At the r²SCAN ΔSCF on HSE06 geometries level, a Si atom (bonded to 3 Si at 2.33 to 2.38 Å; 2.1 Å from the defect's centre; 3.0 Å into the Si from the interface) at a Si vacancy (charge -2; 2.9 Å into the Si from the interface) in a stack of SiO2 on (110) silicon (remark: atoms' shifts narrowly missed their lab check; one small model of the interface; the frozen core made Si's shifts 12% too large in test molecules) shows a core-level Si 2p binding-energy shift (relative to the mean line inside the Si without the defect) of -1.36 eV.